| Formula | Space group | System | Theory | Volume [Å³/atom] |
|---|---|---|---|---|
| CaZn(CO3)2 | R-3 | - | r²SCAN | 11 |
| NaLi2MgF5 | Cmcm | - | r²SCAN | 10 |
| ZnAl3ZrN5 | R3m | - | r²SCAN | 11 |
| Li5Mn2N4 | P-42m | - | r²SCAN | 10 |
| TiVO4 | Pca2_1 | - | r²SCAN | 9 |
| Ti2Cl | P-3m1 | - | rev-vdW-DF2 | 18 |
| MoSi | P4/nmm | - | r²SCAN | 14 |
| NaC9 | Cmmm | - | r2SCAN+rVV10 | 11 |
| GdHSe2 | Cmc2_1 | - | r2SCAN+rVV10 | 27 |
| Cs4Pu3O11 | C2/m | - | r²SCAN | 20 |
| FeNiAl2 | Fm-3m | no spin | r²SCAN | 12 |
| WMo2Br12 | P-31m | - | r2SCAN+rVV10 | 28 |